Compound & Case & Functional & Remark & Ga 2p3/2 BE (vs. E_vac of the adsorbate-free surface, one-point calibration to experiment) [eV] \\
\hline
amorphous InGaZnO4 with 6.9 OH groups/nm² & Ga atom (in CH3Ga; bonded to C, and to 3 O of the surface) of the adsorbed product of the step O-H* + O-GaMe2* → (O)2GaMe* + CH4 (earlier: GaMe3 binds at O-H and loses Me as CH4), surface concentration Γ = 0.86 nm⁻² & r2SCAN ΔSCF on r2SCAN+rVV10 geometries & its lab check passed, but had no case like this; one small patch, and a learned potential made the glass; the surface is metastable, as it has a lower form; its calibration, in a metal, may not carry over; the product may have lower forms & 1122.08 \\